Formula, Space group, Theory, Volume [Å³ per atom]
RbIn2NpCl6, R3, r2SCAN+rVV10, 32.4
V8Al7, P42/mnm, r²SCAN, 14.4
HoErO2(CN2), P3m1, r²SCAN, 13.5
Fr2AgMoCl6, Fm-3m, r2SCAN+U+rVV10, 28.1